Calculated properties

compound; symmetry; case; theory; remark; result
TaMn2B4(010) surface; Immm; 4.7 Å thick film; vdW-DF2; doubtful: it includes the strain energy of another functional's geometry; surface energy 2.79 J/m2
YScTe3(010) surface; P2_1/m; 6.3 Å thick film; PBEsol; -; ionization potential 5.06 eV
InMnI3(001) surface; C2/m; 10.6 Å thick film; PBEsol; not the ground state; largest spin moment on one atom 4.322 μB
Zr4Ni3PdBi4; Fmm2; -; r2SCAN+D3(BJ); -; calculated band gap 0.00 eV
In4GaAsSb4(100) surface; Imm2; 9.0 Å thick film; r2SCAN; -; calculated smallest direct gap 0.787 eV
CaYO2Cl(010) surface; C2/m; 7.9 Å thick film; HSE06; -; surface energy 0.76 J/m2
CrFe3Ir4; I4/mmm; -; r2SCAN+SOC; doubtful; calculated band gap 0.00 eV
Hf3Ta2GaC2; Cm; -; MACE-MPA-0 (machine-learned potential); -; volume 16.2 Å³/atom
Sc4Hf4Bi3As; I4mm; -; HSE06; doubtful: it includes the strain energy of another functional's geometry; formation energy -0.59 eV/atom
Cd2Hg2STe3(010) surface; Cm; 4.5 Å thick film; r2SCAN+D3(BJ); doubtful: it includes the strain energy of another functional's geometry; surface energy 0.27 J/m2
TiCo2Cu; P4/mmm; neutral vacant cobalt site, 32-atom supercell; r2SCAN; doubtful; "density of states within about 0.4 eV of the Fermi level 0.501 states/eV per atom; spin polarisation near the Fermi level -56.87 %; net spin moment of the cell 5.921 μB; largest spin moment on one atom 1.310 μB"
TiMoC; R3m; -; HSE12; -; density of states within about 0.4 eV of the Fermi level 0.411 states/eV per atom